Formula; Space group; System; Functional; Remark; log₁₀ cv for 50% I trapping at 100 °C (cv in vacancies per host atom); log₁₀ cv for 50% I trapping at 400 °C (cv in vacancies per host atom); log₁₀ cv for 50% I trapping at 800 °C (cv in vacancies per host atom)
Pt; Fm-3m; I trapped at a vacancy; r2SCAN; "not checked against measurements; run without spin, though r2SCAN would give the crystal moments; the small cell strains the interstitial, raising its energy"; -74.3; -41.4; -26.1
TiSi2; Fddd; I trapped at a vacancy of Ti; RPBE on rescaled r2SCAN geometries; "not checked against measurements; the small cell strains the interstitial, raising its energy"; -34.3; -19.4; -12.5